Computed values

WMnCa2O6(001) surface (P21/c), O-terminated, with 2 Ca beneath, from the bulk band edges | HSE06 hybrid DFT | electron affinity χ: 1.13 eV
C6H8Ag2N4O6S(100) surface (P-1), H-terminated, with O (out of HO), H (out of HO) and O beneath, from the bulk band edges | r²SCAN+rVV10 | electron affinity χ: 4.13 eV